Simulation summary

| crystal | symmetry | system | method | result | experimental value |
|---|---|---|---|---|---|
| hexagonal RuIr | P-6m2 | - | PBEsol | lowest optical phonon at the zone centre (negative if imaginary) 170.0 cm⁻¹ | - |
| BeSiN2 | P-6m2 | - | r2SCAN | density of states within about 0.2 eV of the Fermi level 0.068 states/eV per atom | - |
| cubic MnCo | Pm-3m | - | PBE | elastic constant C12 145.6 GPa; elastic constant C44 128.4 GPa; largest spin moment on one atom 2.845 μB; Poisson's ratio (Hill average) 0.275; longitudinal speed of sound in a polycrystal 6.397 km/s; transverse speed of sound in a polycrystal 3.563 km/s | - |
| orthorhombic LiBiPCl | Pmn21 | - | PET-MAD-S 1.6 (machine-learned potential) | shear modulus (Hill average) 15.01 GPa; Young's modulus (Hill average) 36.82 GPa; Poisson's ratio (Hill average) 0.227; longitudinal speed of sound in a polycrystal 2.952 km/s; transverse speed of sound in a polycrystal 1.755 km/s; elastic Debye temperature 200.4 K | - |
| monoclinic PdNi3Ag2Sn2 | Pm | ε_biax = +1.5% in the (010) plane | PBE | lattice constant a 4.756 Å; lattice constant b 4.409 Å; lattice constant c 6.036 Å; density 9.651 g/cm³; mean distance to the nearest neighbour 2.696 Å; shortest distance from Pd to its first shell of neighbours 2.715 Å | - |
| 3C-SiC | F-43m | uniaxially strained by -2.4% along [001] | PBEsol | mean electron mass 0.29 m_e | unstrained SiC (3C, F-43m): electron mass = 0.32 m_e (conductivity) |
| Si2CGe | Pmm2 | - | PBE | lattice constant a 3.455 Å; lattice constant b 3.582 Å; lattice constant c 5.113 Å; density 3.696 g/cm³; mean distance to the nearest neighbour 2.097 Å | - |
| HfZrCl8 | P-1 | -3.6% biaxial strain in the (100) plane, other dimensions held | PBE+D3(BJ) | energy relative to the unstrained cell 9.162 meV/atom; mean in-plane stress, positive in tension -1.462 GPa | - |